Simulation summary

| crystal | space group | theory | density of states within about 0.2 eV of the Fermi level [states/eV per atom] |
|---|---|---|---|
| rhombohedral Ni3Cu3Sn2 | R-3m | r2SCAN meta-GGA | 0.411 |